Calculated properties

At the r2SCAN+U level, monoclinic Ni2O8Pt3 in C2/m shows a Ni-site μ_spin magnitude (incl. SOC) of 1.65 μB.
At the r2SCAN+U level, trigonal CsI6PbPu in P312 shows a Pu-site μ_spin magnitude (incl. SOC) of 4.76 μB and a net μ_spin (SOC) of 4.86 μB per formula unit.
At the r²SCAN level, tetragonal Fe3Ir4 in I4/mmm shows an Ir-site μ_spin magnitude (incl. SOC) of 0.37 μB and a net μ_spin (SOC) of 2.85 μB per formula unit.
According to r²SCAN, monoclinic HfN2NpTe in P21/m has a Np-site μ_spin magnitude (incl. SOC) of 2.38 μB.
At the r²SCAN level, monoclinic Cu5Ir in C2/m shows an Ir-site μ_spin magnitude (incl. SOC) of 0.21 μB and a net μ_spin (SOC) of 0.25 μB per formula unit.
At the r2SCAN+U level, orthorhombic Br4CsNp in Cmcm shows a Np-site μ_spin magnitude (incl. SOC) of 3.61 μB.
At the r²SCAN level, tetragonal NiPt2Ru2 in I4/mmm shows a Ni-site μ_spin magnitude (incl. SOC) of 0.88 μB, a Pt-site μ_spin magnitude (incl. SOC) of 0.15 μB and a net μ_spin (SOC) of 1.09 μB per formula unit.
According to r2SCAN+U, CaMn2PuO6 in R3 has a Mn-site μ_spin magnitude (incl. SOC) of 3.37 μB, a Pu-site μ_spin magnitude (incl. SOC) of 3.69 μB and a net μ_spin (SOC) of 11.83 μB per formula unit.
According to r²SCAN, Fe3Rh4Sn in P4/mmm has a Rh-site μ_spin magnitude (incl. SOC) of 0.21 μB and a net μ_spin (SOC) of 3.92 μB per formula unit.
At the r2SCAN+U+rVV10 level, MgMn2I6 in C2/m shows a Mn-site μ_spin magnitude (incl. SOC) of 4.63 μB.
According to r2SCAN+U, rhombohedral Bi2MnO6Zn in R3 has a Mn-site μ_spin magnitude (incl. SOC) of 2.62 μB.
According to r2SCAN+U, Ca3PuO6 in R-3 has a Pu-site μ_spin magnitude (incl. SOC) of 1.96 μB and a net μ_spin (SOC) of 1.91 μB per formula unit.
According to r²SCAN, orthorhombic CmFeC2 in Amm2 has a Cm spin moment magnitude (with SOC) of 6.41 μB and a Fe-site μ_spin magnitude (incl. SOC) of 1.84 μB.
According to r2SCAN+rVV10, monoclinic MnSe4Sn in C2/m has a Mn-site μ_spin magnitude (incl. SOC) of 3.35 μB and a net μ_spin (SOC) of 2.96 μB per formula unit.
According to r2SCAN+U, Cs5U2F12 in C2/m has a U-site μ_spin magnitude (incl. SOC) of 1.99 μB and a net μ_spin (SOC) of 4.77 μB per formula unit.
According to r2SCAN+U, tetragonal CrCuO6Sb in P42nm has a Cu-site μ_spin magnitude (incl. SOC) of 1.03 μB, a Cr-site μ_spin magnitude (incl. SOC) of 1.68 μB and an O-site μ_spin magnitude (incl. SOC) of 0.17 μB.
At the r²SCAN level, monoclinic Ca3Li2NpO6 in C2/m shows a Np-site μ_spin magnitude (incl. SOC) of 2.45 μB.
At the r²SCAN level, tetragonal Eu2O2Te in I4/mmm shows a Eu-site μ_spin magnitude (incl. SOC) of 6.09 μB, a Te-site μ_spin magnitude (incl. SOC) of 0.13 μB and a net μ_spin (SOC) of 12.32 μB per formula unit.
At the r²SCAN level, rhombohedral Ac6CmO12 in R-3 shows a Cm spin moment magnitude (with SOC) of 4.44 μB and a net μ_spin (SOC) of 3.90 μB per formula unit.
At the r2SCAN+rVV10 level, trigonal Cl6KNbTl in P-31c shows a Nb-site μ_spin magnitude (incl. SOC) of 0.63 μB and a net μ_spin (SOC) of 1.00 μB per formula unit.
According to r²SCAN, orthorhombic Co2Ni3Pt3 in Immm has a Co-site μ_spin magnitude (incl. SOC) of 2.10 μB, a Ni-site μ_spin magnitude (incl. SOC) of 0.82 μB, a Pt-site μ_spin magnitude (incl. SOC) of 0.35 μB and a net μ_spin (SOC) of 7.20 μB per formula unit.
According to r²SCAN, monoclinic Ag2S6Sc2U in C2/m has a U-site μ_spin magnitude (incl. SOC) of 1.75 μB.
At the r2SCAN+rVV10 level, cubic Rb2LiCmI6 in Fm-3m shows a Cm spin moment magnitude (with SOC) of 6.64 μB.
According to r²SCAN, tetragonal CrSb5Zr10 in I422 has a Cr-site μ_spin magnitude (incl. SOC) of 3.08 μB.